Hf4Zr2TiCrN4 (Imm2) / HISS (remark: doubtful: the cell and its end members may not have kept one structure) / Hf2ZrTiN2–Hf2ZrCrN2 mixing energy (Amm2 endmembers as reference): -0.257 meV atom⁻¹